Calculated properties

Within HSE, a nearest-neighbor Si_Al–V_Al pair in α-Al2O3 (charge +1, spin 3/2, about C3 symmetry, nucleus: Al with 6 O at 1.85 to 1.96 Å, 4.0 Å from the atom with the most spin, mean of 3 alike) (remark: the ground state is unsure) is found to have a ²⁷Al CQ of 3.19 MHz, an electric field gradient asymmetry parameter of 0.62, an integrated spin magnetization in the atom's Voronoi volume of 0.006 electrons, a Ns↑ − Ns↓ in the atom's PAW sphere of 0.001 electrons, an atomic p spin population ρp (PAW sphere) of 0.003 electrons and a d contribution to the site's PAW-sphere spin magnetisation of 0.002 electrons.